Simulation summary

Zr₅Si₃ (Fmmm, orthorhombic), Hf_Zr center (14-fold site), 1 of 20 replaced / DFT (r2SCAN) / a-axis lattice constant 9.880 Å / cell length b 9.882 Å / length of lattice vector c 12.50 Å / average nearest-neighbor distance at the 14-coordinate dopant site 3.050 Å / volume change per atom -0.202 %
Pd₂CuSn (P4/mmm, tetragonal), neutral V_Cu center, calculated in a cell of 32 atoms / hybrid DFT (HSE06) / D(E) averaged from about 0.4 eV below to about 0.4 eV above E_F 0.276 states/eV per atom
Ca₂Pt₄AuSn₃ (P4̄m2, tetragonal), neutral V_Pt center (site 1 of 3), 30 atoms per supercell, pure elements as reference / MS-B86bl (remark: doubtful: it includes the strain energy of another functional's geometry) / formation energy 1.4 eV
Na₂Ca₂C₃O₉ (Amm2, orthorhombic), Cl_O center (site 3 of 4), 5.56% Cl-doped / DFT (PBEsol) / cell spin magnetic moment 1 μ_B / maximum site-projected spin moment 0.204 μ_B
TaIrCoAl (P4mm, tetragonal), neutral Co_Ta center, 32 atoms per supercell, pure elements as reference / vdW-DF-cx (remark: doubtful: it includes the strain energy of another functional's geometry) / formation energy 0.5 eV
ordered Si₀.₅Ge₀.₁₂₅Sn₀.₃₇₅ (Pmm2, orthorhombic), neutral V_Si center (site 3 of 3), 32 atoms per supercell, pure elements as reference / MACE-MPA-0 (machine-learned potential) / formation energy 0.9 eV
Ba3MgLa3Se8 (R-3m), neutral Se vacancy (5-fold site), 30-atom cell, from the pure elements / r2SCAN+SOC (remark: doubtful: it includes the strain energy of another functional's geometry) / formation energy 4.9 eV
Hf₂PtSe₄Te₂, neutral V_Te center (next to 3 Hf) in a sheet, calculated in a cell of 27 atoms / DFT (LDA) (remark: doubtful) / electron affinity (EA) 4.9 eV
ordered SrMg₀.₅Zn₀.₅Bi₂ (I4̄m2, tetragonal) / DFT (r2SCAN) / a-axis lattice constant 4.572 Å / length of lattice vector c 23.73 Å / ρ_calc 7.370 g cm⁻³ / mean nearest-neighbour distance 3.141 Å / shortest interatomic distance 2.915 Å
ordered PbS₀.₂Se₀.₄Te₀.₄ (C2/m, monoclinic), (010)-oriented surface, d_slab = 4.4 Å / DFT (PBEsol) / valence band maximum below the vacuum level 4.7 eV
Au₂AgIn₂Sn (P4̄m2, tetragonal), Bi_Sn center, 1 of 4 replaced / HSEsol / D(E) averaged from about 0.4 eV below to about 0.4 eV above E_F 0.301 states/eV per atom
ordered Cs₂AuAs₀.₅P₀.₅ (Amm2, orthorhombic) / PET-OMat-S+D3(BJ) (machine-learned potential) / polycrystalline transverse sound velocity 1.118 km/s / elastic-constant Debye temperature T_D 113.9 K
TaIr (I4₁/amd, tetragonal), (110)-oriented surface, d_slab = 9.6 Å / mBEEF (remark: doubtful: it includes the strain energy of another functional's geometry) / γ_surf 2.8 J/m^2
Co5Cu (P-6m2), (11-20) surface, 3.7 Å film / HISS (remark: doubtful: the run may have ended in a false, metastable or unconverged electronic or spin state) / electron work function 4.1 eV
Ag9ZnIn2 (P4/mmm) / OFR2 / D(E) averaged from about 0.4 eV below to about 0.4 eV above E_F 0.294 states/eV per atom
WPd8 (I4/mmm) / DFT (PBEsol) / D(E) averaged from about 0.4 eV below to about 0.4 eV above E_F 0.801 states/eV per atom